Calculated properties

Formula; Space group; Theory; Volume [Å³/atom]
trigonal InY3Al2N6; P3m1; DFT (PBEsol); 14.9
cubic CaP6; Pm-3m; r2SCAN meta-GGA; 27.7